Computed values

Within GGA-PBE, the neutral point defect W_Nb in a sheet of NbWS₄ (36-atom cell) is found to have a height between the outermost atoms of 3.126 Å, a mean outward shift of the defect site's first shell of neighbours of -0.045 Å and a largest shift of a host atom of 0.054 Å.

The point defect Si_Al (site 1 of 3) in InAl₃N₄ [P3m1, #156] (1 in 12) was studied in r²SCAN (remark: doubtful), where its net spin moment of the cell equals 0.125 μB and its largest spin moment on one atom equals 0.016 μB.

Within GGA-PBEsol, the neutral point defect Va_Ti (next to 10 Al and 2 Ti) in Ti₂NbAl₅ [Pmm2, #25] (32-atom cell) is found to have a mean outward shift of the defect site's first shell of neighbours of -0.021 Å and a largest shift of a host atom of 0.095 Å.

Within GGA-PBE, a (100) slab of ε-Ag₃Sn (7.3 Å film) is found to have a density of states within about 0.2 eV of the Fermi level of 0.319 states/eV per atom.

Within DFT-LDA, InGaNAs [R3m, #160] is found to have a density of states within about 0.2 eV of the Fermi level of 0.101 states/eV per atom.

Within GGA-PBEsol, a (010) slab of GeSiC [Imm2, #44] (3.4 Å film) is found to have a mean distance to the nearest neighbour of 1.953 Å, a distance between the film's outermost nuclei of 5.667 Å and a shortest distance between two atoms of 1.880 Å.

Within PBE0, the (11-20) surface of In2CS [R3m] (5.8 Å film) is found to have an ionization potential of 5.47 eV.

Within DFT-LDA, a (001) slab of NaIn [Fd3̄m, #227] (9.3 Å film) is found to have a density of states within about 0.2 eV of the Fermi level of 0.542 states/eV per atom.

Within DFT-LDA, the (0001) surface of TiGe [P63/mmc] (7.6 Å film) is found to have an electron affinity of 4.55 eV.

B₃PN₂ [Cmc2₁, #36] was studied in MACE-MPA-0 (machine-learned potential), where its volume equals 8.2 Å³ per atom.

Within MACE-MPA-0 (machine-learned potential), a (101̄0) slab of hcp hafnium (11.1 Å film) is found to have a surface energy of 1.83 J/m².

SiGeS₄O₁₂ [P1̄, #2] was studied in SevenNet-l3i5 (machine-learned potential), where its shear modulus (Hill average) equals 27.17 GPa, its Young's modulus (Hill average) equals 65.12 GPa, its highest zone-centre vibration of the computed cell equals 946.5 cm⁻¹, its energy of mixing from GeS2O6 and SiS2O6 in the P21/c structure equals 0.339 meV/atom, its Poisson's ratio (Hill average) equals 0.198 and its longitudinal speed of sound in a polycrystal equals 5.032 km/s.